Calculated properties

Calculations on Rb2BaSrI6 in No. 146 with r2SCAN yield a static permittivity of 6.
Calculations on rocksalt MgSe in No. 225 (-3% uniaxial strain along [111]) with PBEsol yield a static permittivity of 16.